First-principles data

Task: estimate the GGA-PBEsol result for germanium nitride [I-43d, No. 220] ((111) biaxial strain, ε = -1.5%).
Answer: average volume per atom 11 Å³/atom

Task: estimate the GGA-PBEsol result for CoZnO2 [Cm] (-0.75% biaxial strain in the (001) plane).
Answer: a 5.428 angstrom, unit-cell parameter b 3.159 angstrom, c lattice constant 5.581 angstrom, calculated density 5.724 g/cm^3, average nearest-neighbor distance 1.923 angstrom and shortest O–X distance (X in the first shell) 1.900 angstrom

Q: What does SevenNet-0 (machine-learned potential) give for Co1 Fe1 Mn2 [P4/mmm, No. 123]?
A: The formation enthalpy is 0.0 eV per atom.

Task: estimate the GGA-PBE result for S5 Ta1 V1 [I4mm, No. 107] (at 1 GPa).
Answer: a 6.316 angstrom, c lattice constant 11.02 angstrom, calculated density 2.963 g/cm^3, average nearest-neighbor distance 2.227 angstrom, shortest Ta–X distance (X in the first shell) 2.252 angstrom and longest Ta bond length in the first coordination shell 2.350 angstrom

Q: What does SevenNet-l3i5 (machine-learned potential) give for Cd2 Mg1 O4 Zn1 [P3m1, No. 156] ((10-10) biaxial strain, ε = -2.4%)?
A: The average volume per atom is 14 Å³/atom.

Task: estimate the GGA-PBE result for hexagonal Y2O2S [P-3m1].
Answer: a 3.805 angstrom, c lattice constant 6.618 angstrom, calculated density 4.840 g/cm^3, average nearest-neighbor distance 2.395 angstrom, shortest S–X distance (X in the first shell) 2.885 angstrom and longest S bond length in the first coordination shell 2.885 angstrom
When Y2O2S (P-3m1) is measured, a = 3.78, c = 6.56 Å (La2O3 type) and the density is 4.86 g/cm³ (trigonal, 293 K).

Q: What does GGA-PBE give for ordered Ge0.75Si0.25 [R3m, No. 160]?
A: The a is 4.014 angstrom, the c lattice constant is 19.66 angstrom, the calculated density is 4.465 g/cm^3 and the average nearest-neighbor distance is 2.441 angstrom.

Task: estimate the LDA result for a freestanding sheet of Nb1 S2 Te2 W1.
Answer: mean density of states in a window of roughly ±0.2 eV centred on E_F 0.612 states/eV per atom

Task: estimate the GGA-PBEsol result for Ga3AlN4 [P-43m] (-0.8% biaxial strain in the (001) plane).
Answer: calculated density 5.487 g/cm^3, average nearest-neighbor distance 1.910 angstrom, shortest N–X distance (X in the first shell) 1.891 angstrom, longest N bond length in the first coordination shell 1.943 angstrom and ε_⊥ (normal to the (001) plane) 0.865 %

Q: What does PBE0@PBE give for Ga2 O6 Si1 Zn1 [I4/m, No. 87]?
A: The calculated direct band gap is 2.990 eV.

Q: What does PET-OMAD-S (machine-learned potential) give for Al2 Cu1 Ir1 [Cmme, No. 67] ((010) biaxial strain, ε = -1.2%)?
A: The average volume per atom is 13 Å³/atom.

Q: What does HSE06 give for AlBP2 [P-6m2]?
A: The calculated band gap is 0.0 eV.